Computed values

Within r2SCAN+rVV10, the band of the symmetric W-F stretch of F bonded to W (one mode per cell) at the reacting site after the step O-WF5* + H2O → O-WF4(OH)* + HF (earlier: WF6 binds at O-H and loses F as HF) on a-InGaZnO4 terminated by OH at an areal density of 6.9 nm⁻² (cell covering 1.2 square nanometres) (remark: such values missed their lab check in r2SCAN+rVV10; one small patch, and a learned potential made the glass; the product may have lower forms) is found to have a harm. freq. of 654 cm-1 and a harmonic frequency ω of the deuterated analog (D for H) of 652 cm-1.